DFT results

InGeO3 [P-31m]
functional: SevenNet-0 (machine-learned potential)
bulk modulus K: 82 GPa

ordered In$_{0.25}$Al$_{0.25}$Ga$_{0.5}$P$_{0.75}$As$_{0.25}$ [Pm, monoclinic]
functional: PET-OMat-S (machine-learned potential)
bulk modulus K: 68 GPa

copper(II) tantalate (CuTa$_{2}$O$_{6}$) [P$\bar{1}$, triclinic]
functional: MACE-MPA-0 (machine-learned potential)
remark: not the ground state
bulk modulus K: 90 GPa

MgCd2HgSe4 [I-42m]
functional: r2SCAN
bulk modulus K: 51 GPa

ordered KCaAs$_{0.25}$P$_{0.75}$ [I4mm, tetragonal]
functional: MACE-MPA-0 (machine-learned potential)
bulk modulus K: 24 GPa

TiCr$_{2}$MnO$_{8}$ [Cm, monoclinic]
functional: r2SCAN
bulk modulus K: 200 GPa

Hf$_{5}$Cr$_{3}$Zn$_{4}$N$_{4}$ [Cm, monoclinic]
functional: MACE-MPA-0 (machine-learned potential)
bulk modulus K: 114 GPa

ScHfP$_{2}$ [R$\bar{3}$m, rhombohedral]
functional: PBEsol
bulk modulus K: 127 GPa

CaPtP [P6$_{3}$/mmc, hexagonal]
functional: PBEsol
bulk modulus K: 101 GPa

CuFeSb [R3m]
functional: SevenNet-l3i5 (machine-learned potential)
bulk modulus K: 92 GPa

Cu2ZnCdGa2S6 [P1]
functional: HSEsol
bulk modulus K: 81 GPa

ordered Sn$_{0.5}$Ge$_{0.5}$Pb$_{3}$Se$_{4}$ [Cm, monoclinic]
functional: rVV10
bulk modulus K: 27 GPa

Ni$_{6}$Co$_{2}$CuIn$_{6}$ [R$\bar{3}$, rhombohedral]
functional: PET-OMat-S (machine-learned potential)
bulk modulus K: 107 GPa

HfTe$_{2}$Se [Pm, monoclinic]
functional: r2SCAN+D3(BJ)
bulk modulus K: 34 GPa

Au$_{5}$Ag$_{2}$Cu [I4/mmm, tetragonal]
functional: EAM (force field)
bulk modulus K: 144 GPa

HfZr2Ag [P4/mmm]
functional: SevenNet-0 (machine-learned potential)
remark: doubtful: it relaxed to a cell whose proportions differ from the given one's by over 8%
bulk modulus K: 104 GPa